DFT results

Zr$_{3}$O in R32, r2SCAN-optimized geometry
functional: r²SCAN with spin–orbit coupling + Boltzmann transport with a constant relaxation time
remark: the same calculation in r2SCAN missed its lab check on Hall coefficients for a constant mean free path; so anisotropic that a polycrystal's value can lie far from the mean
ordinary weak-field Hall coefficient at 295 K (negative if electron-like) (field along a): -10.0 ×10⁻¹⁰ m³/C
ordinary weak-field Hall coefficient at 295 K (negative if electron-like) (field along c): 2.16 ×10⁻¹⁰ m³/C
ordinary weak-field Hall coefficient at 295 K (negative if electron-like) (averaged over directions): -5.97 ×10⁻¹⁰ m³/C

bare Si(100), with buckled dimers (p(2×2)), N atom (bonded to 2 C and Hf) of intact adsorbed HfCp(NMe2)3, coverage 0.85 per nm²
functional: r²SCAN on r²SCAN+rVV10 geometries
remark: partly dissociated, with a bond stretched by over 18%
Bader charge of N (ground state): -1.24 e
Bader charge of N (with the core hole, counting its charge): -1.19 e
adsorbate's gain of Bader electrons with the core hole (which overstates the charge transfer): 0.28

amorphous Al2O3 with 7.2 OH per nm², C atom (in C6H19AlN3; bonded to 3 H and N; C-N 1.45 Å; one of 4 alike) of reacted Al(NMe2)3 (turned into C6H19AlN3 (with H from the slab, on Al and O)), coverage 0.90 per nm²
functional: HSE06 ΔSCF on r²SCAN+rVV10 geometries
remark: its lab check passed, but had no case like this; one small patch, and a learned potential made the glass; the surface is metastable, as it has a lower form; other products may be lower
core-level C 1s binding energy (from the vacuum level of the adsorbate-free surface, calibrated to one measured line): 291.25 eV

amorphous mixed oxide of indium, gallium and zinc in the atomic proportions 5:1:3, O atom (bonded to 3 In and 1 Zn; 3.26 Å from the defect) at an O vacancy (charge +2; the missing O was bonded to 1 In, 1 Ga and 2 Zn; nearest metals Zn at 2.0 Å, Zn at 2.3 Å, In at 2.6 Å, Ga at 2.9 Å and Ga at 3.2 Å)
functional: r2SCAN
remark: such values missed their lab check; a learned potential made the glass; includes a lasting rearrangement of the glass
quadrupole coupling C_Q of ¹⁷O: 2.35 MHz
field-gradient asymmetry η: 0.34

the gas-phase dissociation CHF2CH2⁺ (rearranged) → CH2=CF2 + H⁺, parent molecule: 2,2-difluoroethyl radical
functional: ωB97M-V//ωB97X-D3(BJ)
remark: not checked against measurements
dissociation energy at 0 K: 7.48 eV

glassy InGaZnO$_{4}$, Zn atom (bonded to 4 O; 2.67 Å from the defect) at an O vacancy (charge +2; the missing O was bonded to 1 Ga and 3 Zn; nearest metals Zn at 2.1 Å, Zn at 2.6 Å, Zn at 2.7 Å, Ga at 2.9 Å and In at 3.5 Å)
functional: r2SCAN
remark: not checked against measurements; a learned potential made the glass; without the cell's charged background, about 0.2 eV higher per unit of positive charge; with the core hole its sign may differ
initial-state Zn 1s binding-energy shift (relative to its element's mean in the defect-free film): 0.49 eV
initial-state Zn 1s binding-energy shift (relative to the same atom without the defect): 0.29 eV

perovskite-structured BaTiO$_{3}$, (110) film, 0% epitaxial strain, R3m structure, pseudocubic cell with a ≤ b
functional: LDA
remark: the same calculation in PBEsol on the r2SCAN+rVV10 structure missed its lab check
optical permittivity along a: 6.24
optical permittivity along b: 6.24
optical permittivity along c: 6.24

gas-phase dissociative ionization e⁻ + Ni(vtms)(CO)2 → Ni(CO)2⁺ + SiMe3(vinyl) + 2 e⁻, vtms: vinyltrimethylsilane
functional: ωB97M-V//ωB97X-D3(BJ)
remark: not checked against measurements; far from the other functionals; the double hybrid and the other functionals disagree
thermochemical threshold energy at 0 K: 8.70 eV

solid Mn(CO)5Br, molecular crystal, space group Pnma, 4 formula units per primitive cell
functional: rev-vdW-DF2
remark: this method missed its lab check on differences between like compounds; this functional's sublimation energies depend on the pseudopotentials
static sublimation energy (no vibrations): 78.6 kJ/mol
sublimation enthalpy at 298 K: 73.9 kJ/mol
energy to separate the crystal into unrelaxed molecules: 80.7 kJ/mol
energy change of a free molecule on relaxing from its shape in the crystal: -2.1 kJ/mol

Co(0001) (clean surface), C atom (in C6H18N3Si; bonded to 3 H and N; one of 6 alike) of reacted SiH(NMe2)3 (split into C6H18N3Si (on Co) and H (on Co)), adsorbate coverage of 1.19 per nm²
functional: r²SCAN on r²SCAN+rVV10 geometries
remark: other products may be lower
Bader charge of C (ground state): 0.42 e
range of the initial-state C 1s shifts over the like atoms (highest less lowest): 0.37 eV

180° domain boundary on (21$\bar{3}$0) in wurtzite Al$_{0.833}$Sc$_{0.167}$N, kinked IDB*, kink spacing 2½ cells, migrating by kink motion, single random configuration of 216 sites
functional: r²SCAN on r²SCAN+rVV10 geometries
remark: not checked against measurements
wall energy: 230 mJ/m²

reaction Ru(MeCp)2* + O* → Ru(MeCp)* + cyclo[C(CH3)(O)CHCHCHCH]* on Ru(0001)
functional: RPBE//rev-vdW-DF2
remark: this method puts whole depositions too far uphill
reaction energy (each species adsorbed separately): -0.42 eV

hydroxylated monoclinic ZrO2(-111), with 4.5 bridging OH per nm², reaction MoCl5 → MoCl4* + Cl*, 1.33 nm² cell, gas at 10 Pa
functional: transition-state theory on rev-vdW-DF2//r²SCAN+rVV10
remark: this method missed its lab check on sticking probabilities; an unconfirmed saddle; includes a rearrangement of the surface; other bonds change too; the saddle may be that of another motion; with estimated vibrations
Arrhenius activation energy of the reaction from the adsorbed state (250 °C): 0.35 eV
log10 of the rate constant of the reaction from the adsorbed state in s⁻¹ (250 °C): 9.6
log10 of the forward rate per site in s⁻¹, ignoring the reverse reaction (250 °C): 4.1

HfN (hafnium mononitride) in Fm$\bar{3}$m, diffusion of interstitial fluorine, F$_{2}$ atmosphere at 1 bar, treated as a dilute solid solution with no compound precipitation
functional: r²SCAN+rVV10 + harmonic transition-state theory on rescaled r²SCAN geometries and vibrations
remark: not checked against measurements
log10 of the permeability in atoms/(m s) (100 °C): -8.7
log10 of the permeability in atoms/(m s) (400 °C): 3.2
log10 of the permeability in atoms/(m s) (800 °C): 8.7

Ru substituting for Ta in amorphous Ta$_{4}$N, sample mean, one value per site
functional: r2SCAN
remark: a learned potential made the glass
Bader charge of Ru: -0.98 e
Bader volume of Ru: 19.1 Å³
magnetic moment of Ru: 0.0 μB
distance from Ru to its nearest atom: 2.19 Å

dissociation of gas-phase CH$_{2}$ClI⁺ into CH$_{2}$I⁺ and Cl
functional: ωB97M-V//ωB97X-D3(BJ)
remark: not checked against measurements
dissociation energy at 0 K: 2.08 eV